First-principles data

(0001) B2 Fe3 U1 surface (#191), top layer UB2, then 3 Fe; DFT-r2SCAN; work function: 2.77 eV
(001) Ag1 Ca3 Pd2 surface (#123), top layer Ag, then Ca; DFT-r2SCAN; work function: 4.17 eV
Sc3GaN (Pm-3m), (111) surface, ending in N over Sc3Ga; DFT-r2SCAN; work function: 4.63 eV
Bi2GaO5 (C2/c), (100) surface, ending in half a plane of O over O and Bi; DFT-r2SCAN; work function: 5.89 eV
(010) Al4 Ba7 Ge9 surface (#42), top layer a half-occupied layer of Ba, then Ge; DFT-r2SCAN; work function: 2.45 eV
(101) Ni2 Si2 Y1 surface (#139), top layer Ni, then Si; DFT-r2SCAN; work function: 4.92 eV
(001) Lu1 Si1 Ti1 surface (#129), top layer Lu, then Si; DFT-r2SCAN; work function: 2.88 eV
(110) Ge3 La4 surface (#220), top layer Ge, then LaGe; DFT-r2SCAN; work function: 3.74 eV
(10-10) niobium(II) sulfide surface (#187), top layer Nb, then S; DFT-r2SCAN; work function: 4.13 eV
ScGeO (P4/nmm), (100) surface, ending in ScGeO over ScGeO; DFT-r2SCAN; work function: 3.57 eV
(101) Ru1 Zn3 surface (#139), top layer Zn, then Zn, Zn and Ru; DFT-r2SCAN; work function: 3.99 eV
(101) Ba2 Ir1 O4 surface (#139), top layer a half-occupied layer of O, then Ba; DFT-r2SCAN; work function: 2.41 eV
Tm6Ni2Ga (Immm), (011) surface, ending in Ga over Tm; DFT-r2SCAN; work function: 3.47 eV
LaPd2Al2 (P4/nmm), (103) surface, ending in PdAl over PdAl and 2 La; DFT-r2SCAN; work function: 3.76 eV
(100) Ca1 Co4 Cu3 O12 surface (#204), top layer 2 O, then 2 O and 4 Co; r²SCAN+U; work function: 6.54 eV
(110) Ba1 Ge1 Pt1 surface (#198), top layer Ba, then Ba1 Ge1 Pt1; DFT-r2SCAN; work function: 2.22 eV
Rh3ZnIn3 (R-3m), (01-12) surface, ending in half a plane of Rh2In2 over RhZnIn; DFT-r2SCAN; work function: 4.51 eV
(100) full-Heusler Ni2NbSn surface, top layer NbSn, then 2 Ni; DFT-r2SCAN; work function: 3.96 eV
Ti2In5 (P4/mbm), (110) surface, ending in TiIn2 over 2 In; DFT-r2SCAN; work function: 4.22 eV
TiV3O9 (C2/c), (001) surface, ending in O over TiO; DFT-r2SCAN; work function: 7.40 eV
(011) Al2 Mg1 Pd1 Pt2 Zr3 surface (#38), top layer Pt, then Zr, Zr, Pt and Al; DFT-r2SCAN; work function: 4.41 eV
CdRh2O4 (Fd-3m), (111) surface, ending in half a plane of Rh over Cd; DFT-r2SCAN; work function: 3.58 eV
(100) In3 La4 Zn1 surface (#123), top layer 2 In (out of ZnIn3), then 4 La; DFT-r2SCAN; work function: 3.55 eV
(112) In1 Pt1 Rh1 Ti1 surface (#119), top layer In1 Pt1 Rh1 Ti1, then In1 Pt1 Rh1 Ti1; DFT-r2SCAN; work function: 4.39 eV
Nb2CrB2 (P4/mbm), (110) surface, ending in B over Nb2B2; DFT-r2SCAN; work function: 4.94 eV
(110) CsCl-type YMg surface, top layer YMg, then YMg; DFT-r2SCAN; work function: 3.65 eV
(100) trinickel phosphide surface (#82), top layer Ni, then P; DFT-r2SCAN; work function: 4.77 eV
(11-21) Al3 Ni1 Pd1 Rh1 Zr3 surface (#174), top layer RhPd, then 2 Zr; DFT-r2SCAN; work function: 4.09 eV
(101) distrontium iridium tetroxide surface (#139), top layer a half-occupied layer of O, then IrO; DFT-r2SCAN; work function: 5.56 eV
(01-15) C3 N1 Y8 surface (#166), top layer 2 Y, then CN; r²SCAN+rVV10; work function: 2.91 eV
(10-10) Au2 Ga1 Mg1 surface (#194), top layer MgAu2, then MgAu2; DFT-r2SCAN; work function: 4.19 eV
(131) Mn3 Ni2 P3 Rh1 surface (#38), top layer NiP, then Mn; DFT-r2SCAN; work function: 4.63 eV